Computed values

With DD-PBE0 on HSE06 geometries, we obtain for the S-Sn pair (S$_{Si}$–Sn$_{Si}$) in elemental silicon (charge +1, spin 1/2, about C3v symmetry, nucleus: Sn with 3 Si at 2.53 Å and 1 S at 2.65 Å, part of the defect, 4.03 Å from the atom with the most spin) (remark: probably depends on the cell's size; the isotropic part lacks core polarization) a Fermi contact term of the ¹¹⁹Sn hyperfine interaction of -7.54 MHz and an axial component b of the tin-119 hyperfine tensor (A∥ = A$_{iso}$ + 2b) of -53.1 MHz.
With r2SCAN on HSE06 geometries, we obtain for a S-for-O substitution (S$_{O}$) in rutile stannic oxide (space group No. 136) (charge +1, spin 1/2, about C2v symmetry, nucleus: Sn with 6 O at 2.06 to 2.10 Å, 3.75 Å from the atom with the most spin, mean of 2 alike) (remark: this charge is never the stable one; the isotropic part lacks core polarization) a Fermi contact term of the ¹¹⁹Sn hyperfine interaction of 22.4 MHz and an axial component b of the tin-119 hyperfine tensor (A∥ = A$_{iso}$ + 2b) of -0.29 MHz.